Computed values

r2SCAN+rVV10 run on Sn₄Se₄Br (P3̄m1, No. 164) finished: heat of formation = -0.46 eV/atom
r2SCAN meta-GGA run on Re₃Ta₅ (Im3̄m, No. 229) finished: heat of formation = -0.40 eV/atom